| formula | space group | system | method | remark | heat of formation [eV atom⁻¹] | lab value |
|---|---|---|---|---|---|---|
| AlGaNSb | R3m | - | LDA | - | -0.24 | - |
| GaAlNP | Pmm2 | - | WC | doubtful: it includes the strain energy of another functional's geometry | -0.58 | - |
| Al₂CoRu | P4/mmm | - | SevenNet-l3i5 (machine-learned potential) | - | -0.66 | - |
| Zn₂MgS₃ | Pmm2 | - | r²SCAN | - | -1.21 | - |
| Bi₂Ba₂LiNa | P6̄2m | - | PET-OMat-S (machine-learned potential) | - | -0.76 | - |
| Li₂NaF₃ | P2/m | - | PBEsol | - | -2.81 | - |
| WMo2ReS8 | Pmm2 | - | optB88-vdW | doubtful: it includes the strain energy of another functional's geometry | -0.95 | - |
| AlW | P4/mmm | - | PBE | - | 0.10 | - |
| NbSiC2 | P63mc | - | PBE | - | 0.10 | - |
| Co₂PBi | P6̄m2 | - | PBEsol | - | -0.16 | - |
| Hf4CNS2 | P312 | - | vdW-DF | doubtful: it includes the strain energy of another functional's geometry | -1.54 | - |
| NiCoGeSi | Pmm2 | - | PBE | doubtful: it includes the strain energy of another functional's geometry | -0.23 | - |
| TaSbO₅ | I4mm | - | PBE | - | -1.85 | - |
| ZnCoZr₆ | Pm3̄ | - | PBE | doubtful: it includes the strain energy of another functional's geometry | -0.02 | - |
| Ti₂ZrHfO₈ | I4̄m2 | - | r²SCAN | - | -3.45 | - |
| ZnCa₅O₆ | Amm2 | - | PBEsol | - | -2.66 | - |
| Bi₂VBa | I4/mmm | - | SevenNet-l3i5 (machine-learned potential) | - | -0.35 | - |
| D022 Al₃Ta | I4/mmm | - | PW91 | - | -0.32 | formation enthalpy -26.1 kcal/mol (298 K) |
| Al₃Ta₂Sc₂ | P6/mmm | - | r²SCAN | doubtful: it includes the strain energy of another functional's geometry | -0.38 | - |
| Cu₂Ag₂SeTe | P4mm | - | r²SCAN+rVV10 | - | -0.05 | - |
| LuGe2TaO6 | Fm-3m | - | vdW-DF-C09 | doubtful: it includes the strain energy of another functional's geometry | -2.18 | - |
| Ti₂Sr₂Sb₂OF₂ | I4/mmm | - | SevenNet-0 (machine-learned potential) | - | -2.25 | - |
| Sc₂BN₃ | P3̄m1 | - | PBE | - | -0.74 | - |
| AgAuNb₂Sc₂ | P1̄ | P-1 order | PET-OMat-S (machine-learned potential) | - | -0.13 | - |